Calculated properties

r²SCAN on r²SCAN+rVV10 geometries run on hydroxylated monoclinic ZrO₂ (-111) facet with 4.5 μ-OH groups per nm², C atom (in C12H29N3Ta; bonded to 2 H, N and C; one of 4 alike) of the adsorbed product of the step O-H* + Ta(NtBu)(NEt2)3 → O-Ta(NtBu)(NEt2)2* + HNEt2, surface coverage 0.75 nm⁻² (remark: the product may have lower forms) finished: Bader charge of C (ground state) = 0.37 e, Bader charge of C (with the core hole, counting its charge) = -0.76 e, adsorbate's gain of Bader electrons with the core hole (which overstates the charge transfer) = 0.15, range of the initial-state C 1s shifts over the like atoms (highest less lowest) = 0.32 eV